First-principles data

We ran r²SCAN+rVV10 on a 2D slab of molybdenum(IV) sulfide (MoS2) (bilayer, 180° twist, S on top of Mo) and found that its IP is 5.63 eV.
When CoCuAl (P3m1) is calculated with DFT (LDA), the net spin moment is 0.40 μB/atom.
When a 2D slab of zirconium disulphide (ZrS2) (bilayer, 0° twist, S atop Zr) is calculated with DFT-HSE06, the computed band gap is 1.71 eV.
When a 2D slab of HfSTe is calculated with optB86b-vdW, the near-Fermi-level density of states (DOS, window half-width ≈ 0.2 eV) is 0.224 states/eV per atom.
We ran DFT-r2SCAN on H2CaCdO2Cl2 (P3m1) (2 + 2 superlattice) and found that its cell volume per atom is 15.5 Å3/atom.
We ran DFT-PBE on VTiC2 (R-3m) and found that its cell volume per atom is 9.5 Å3/atom.
We ran HSE03 on a 2D slab of indium(II) sulfide (InS) (bilayer, one layer rotated by 180°, S at the hollow site) and found that its electron affinity is 4.40 eV.
We ran DFT-r2SCAN on LiSc (P4/nmm) (superlattice with 4/4 periodicity) and found that its theoretical density is 1.876 g/cm^3, its avg. NN distance r_NN is 3.116 Å, its length of lattice vector a is 3.208 Å, its lattice parameter c is 17.85 Å, its mean interatomic distance between lithium and its 12 nearest neighbouring atoms is 3.130 Å and its mean interatomic distance between scandium and its 12 nearest neighbouring atoms is 3.255 Å.
When AuCuPd (P2/m) (superlattice with 1/1 periodicity) is calculated with PET-OMat-S (machine-learned potential), the cell volume per atom is 15.2 Å3/atom.
When Zr3CN (R-3) is calculated with PET-OMat-S (machine-learned potential), the cell volume per atom is 15.0 Å3/atom.
We ran DFT-PBEsol on ordered Mg0.5Zn0.5O (P3m1) and found that its cell volume per atom is 11.9 Å3/atom.
When a 2D slab of tungsten(IV) telluride (WTe2) (bilayer, 180° twist, Te on top of W) is calculated with rev-vdW-DF2 (remark: doubtful), the interlayer binding energy of the bilayer is 0.336 J/m².
We ran SevenNet-0 (machine-learned potential) on Hf2TiSnC2O2 (Pm) (superlattice with 1/1 periodicity) and found that its enthalpy of formation is -1.43 eV per atom.
We ran DFT-r2SCAN on ordered Mo0.5W0.5N (P3m1) (superlattice with 2/2 periodicity) and found that its near-Fermi-level density of states (DOS, window half-width ≈ 0.4 eV) is 0.343 states/eV per atom.
When a sheet of SnZnSe2 (two layers, parallel, Se over Se) is calculated with PBE+D3(BJ), the interlayer binding energy of the bilayer is 0.208 J/m².
When ordered Cd0.5Zn0.5Te0.25Se0.5S0.25 (R3m) (superlattice with 1/1 periodicity) is calculated with SevenNet-l3i5+D3(BJ) (machine-learned potential), the bulk modulus B_0 is 52 GPa.
When ordered KBr0.25Cl0.25I0.5 (Cm) (superlattice with 1/1 periodicity) is calculated with PET-OMAD-S+D3(BJ) (machine-learned potential), the Voigt–Reuss–Hill shear modulus is 7.87 GPa, the aggregate Young's modulus Y (VRH) is 20.42 GPa and the highest zone-center phonon frequency of the computed cell is 151.2 cm-1.
When Y3SiGeF (Pmm2) (1 + 1 superlattice) is calculated with PET-MAD-S 1.6 (machine-learned potential) (remark: doubtful: it relaxed to a cell whose proportions differ from the given one's by over 8%), the bulk modulus B_0 is 69 GPa.
We ran DFT (LDA) on a 2D slab of gallium monoselenide (GaSe) (2L, θ = 180°, Se atop Se) and found that its electron affinity is 4.34 eV.
When MnFeCo6 (Pmm2) (superlattice with 1/1 periodicity) is calculated with DFT-PBE (remark: doubtful), the theoretical density is 8.859 g/cm^3, the avg. NN distance r_NN is 2.465 Å, the length of lattice vector a is 2.490 Å, the cell length b is 4.024 Å, the lattice parameter c is 8.689 Å and the mean interatomic distance between iron and its 12 nearest neighbouring atoms is 2.495 Å.
When LiCuF2 (P63/mmc) is calculated with PET-MAD-S 1.6 (machine-learned potential), the cell volume per atom is 9.4 Å3/atom.
We ran DFT-HSE06 on a 2D slab of chromium diselenide (CrSe2) (2L, θ = 180°, Se atop Se) and found that its largest local magnetic moment (spin contribution) is 2.925 μB.
We ran TPSS on ZrCrN2 (P4/mmm) and found that its near-Fermi-level density of states (DOS, window half-width ≈ 0.4 eV) is 0.347 states/eV per atom, its spin polarization near the Fermi level is 21.09 % and its largest local magnetic moment (spin contribution) is 2.796 μB.
We ran PBE+D3(BJ) on a sheet of SbGaSe2S (two layers, turned 180°, Se over Sb) and found that its length of lattice vector a is 3.824 Å, its avg. NN distance r_NN is 2.625 Å, its vertical distance between the top and bottom atoms is 15.52 Å and its center-to-center interlayer distance is 9.200 Å.
We ran DFT-PBE on a 2D slab of germanium(II) selenide (GeSe) and found that its computed minimum direct band gap is 2.518 eV.
When Zr4C2SeS (P-3m1) (2 + 2 superlattice) is calculated with DFT-r2SCAN, the theoretical density is 6.485 g/cm^3, the avg. NN distance r_NN is 2.437 Å, the length of lattice vector a is 3.453 Å and the lattice parameter c is 24.79 Å.
When ordered ZnS0.5Se0.5 (P-4m2) is calculated with DFT-PBE, the conduction-band effective mass is 0.14 m₀.
When TaWMo4 (Cmme) (superlattice with 2/2 periodicity) is calculated with DFT-PBEsol, the near-Fermi-level density of states (DOS, window half-width ≈ 0.4 eV) is 0.546 states/eV per atom.
We ran RPBE on Mg3In3SiGe (P1) (2 + 2 superlattice) and found that its computed band gap is 0.00 eV.
We ran SevenNet-l3i5 (machine-learned potential) on Al2AsP (R3m) and found that its cell volume per atom is 22.0 Å3/atom.
When ordered Ba0.5Sr0.5TiO3 (P4mm) (superlattice with 1/1 periodicity) is calculated with DFT-PBE, the theoretical density is 5.382 g/cm^3, the avg. NN distance r_NN is 2.084 Å, the length of lattice vector a is 3.968 Å, the lattice parameter c is 8.165 Å, the mean interatomic distance between barium and its 12 nearest neighbouring atoms is 2.870 Å and the mean interatomic distance between strontium and its 12 nearest neighbouring atoms is 2.802 Å.
We ran RPBE on half-Heusler TiNiGe (F-43m) and found that its conduction-band effective mass is 0.91 m₀.